First-principles data

formula  space group  system  theory  remark  mean electron effective mass [electron masses]  measured
CdHgSSe  P3m1  -  r2SCAN+D3(BJ)  -  0.05  -
ordered Hf0.5Zr0.5SiO4  P2, monoclinic  -  PBEsol  -  0.94  -
B2NP  Pmm2, orthorhombic  P = 1.5 GPa  mBJ  -  0.99  -
La2LuAlO6 (lanthanum lutetium aluminum oxide)  R-3, rhombohedral  -  PBE  doubtful  4.03  -
ordered Sn0.5Ge0.5N  Ima2, orthorhombic  (001) in-plane biaxial strain of +1%  PW91  -  0.28  -
ScGe2SbSe5  P3m1  -  rev-vdW-DF2  -  0.58  -
tetragonal perovskite PbTiO3  -  +1.6% [110] uniaxial strain, lateral dimensions fixed  r2SCAN  doubtful  0.96  -
MgAg2SiSe4  I-4  -  MS2  -  0.16  -
GaAl5P3As3  Cm, monoclinic  same cell size and shape as InAl5P3As3  PBE  doubtful  0.13  -
SnSi4C5  P3m1  -  PBE+D3(BJ)  -  0.35  -
BiSbSTe2  R3m, rhombohedral  -  PBE+D3(BJ)  -  0.23  -
CuPt-type In0.5Ga0.5P  -  +1.5% [0001] uniaxial strain, lateral dimensions fixed  PW91  -  0.05  In0.5Ga0.5P (partially ordered, R3m): electron mass = 0.08 m_e (film, from linear shift of interface free-electron to acceptor line in GaAs/In0.5Ga0.5P heterostructure, magneto-photoluminescence)
P2Se3  Pnma, orthorhombic  -  PBE+D3(BJ)  -  0.21  -
Mg2PI  P3m1, trigonal  -  PBE  -  0.35  -
Y2CdSe4 (yttrium cadmium selenide)  P3m1, trigonal  P = 1.5 GPa  PBE  -  0.78  -
ordered Rb0.5K0.5NbO3  P4/mmm, tetragonal  +1.6% [001] uniaxial strain, lateral dimensions fixed  PBEsol  -  0.38  -
HfGe3O8  Immm, orthorhombic  same cell size and shape as TiGe3O8  vdW-DF-cx  -  0.27  -
LaBiAl2O6 (lanthanum bismuth aluminum oxide)  I-42m, tetragonal  -  r2SCAN  -  0.31  -
TiSi2O6  C2, monoclinic  (001) in-plane biaxial strain of -0.75%  PBE  doubtful  5.55  -
ordered BaZr0.5Ti0.5O3  P4mm, tetragonal  (001) in-plane biaxial strain of -2.4%  PBEsol+U  doubtful  0.78  -
In2GaAl3N6 (indium gallium aluminum nitride)  Cm, monoclinic  (001) in-plane biaxial strain of -2.4%  PBE+D4  -  0.21  -
Sn2WSiO8  R3m, rhombohedral  -  r2SCAN  -  0.70  -
ordered InSe0.5S0.5  P-6m2, hexagonal  -1% axial strain in the [11-20] direction  PBE+D3(BJ)  doubtful: the differences between the cells may be largely numerical noise or rounding  0.11  -
ordered Sc0.6In0.2Al0.2N  R3m, rhombohedral  (0001) in-plane biaxial strain of +2%  r2SCAN  -  0.45  -
ordered PbHf0.5Ti0.5O3  Pmm2, orthorhombic  -  WC  doubtful  1.03  -
half-Heusler TaFeSb  F-43m, cubic  (001) in-plane biaxial strain of +0.5%  PBEsol  doubtful  0.33  -
SnS2  -  sheet, +4% biaxial strain in its plane  PBE  -  0.43  -
ordered GaP0.5As0.5  Cm, monoclinic  -  PBEsol  -  0.15  -
Sr2OCl2  Cmmm, orthorhombic  -  PBE  -  0.55  -
ordered SnGe0.5Si1.5N4  Pm, monoclinic  -3.6% [001] uniaxial strain, lateral dimensions fixed  PBE+D3  -  0.34  -
Zn3SSe2  Cmc21, orthorhombic  (100) in-plane biaxial strain of -3%  PBEsol  -  0.12  -
half-Heusler ScPdSb  -  -  LDA  -  0.82  -